Computed values

PBE0-D3(BJ) predicts that the gas-phase reaction Zn(dmap)2 → Zn(dmap) + dmap (dmap: 1-dimethylamino-2-propoxo) has a length of the Zn-O bond to the dissociating ligand before dissociation of 1.862 angstrom, a length of the Zn-N bond to the dissociating ligand before dissociation of 2.176 angstrom, a summed Wiberg-Mayer bond order to the departing ligand of 0.48, a Q_Bader(L), L = leaving ligand, reactant geometry of -0.62 e and an electronic dissociation energy with fragments kept at their geometries in the reactant of 435 kJ mol⁻¹.
PBE0-D3(BJ) gives the gas-phase reaction Zn(tfac)2 → Zn(tfac) + tfac (tfac: trifluoroacetylacetonato) a length of the Zn-O bond to the dissociating ligand before dissociation of 1.939 angstrom, a summed Wiberg-Mayer bond order to the departing ligand of 0.42, a Q_Bader(L), L = leaving ligand, reactant geometry of -0.70 e and an electronic dissociation energy with fragments kept at their geometries in the reactant of 477 kJ mol⁻¹.